Formula & System & Method & Remark & E$_B$^F(Ta 4f, solid) − E$_B$^V(Ta 4f, TaF$_5$ gas) [eV] & Ta 4f chemical shift from the mean binding energy in the electrode interior [eV] \\
\hline
TaN(001)/m-HfO$_2$(001)/TaN(001) MIM structure & Ta atom (bonded to 5 N at 2.17 to 2.50 Å and 1 O at 2.27 Å; in the electrode's outer plane) in a stack & r2SCAN ΔSCF & atoms' shifts narrowly missed their lab check; one small model of the interface; the stack has a lower, rebuilt form & -11.84 & 0.11 \\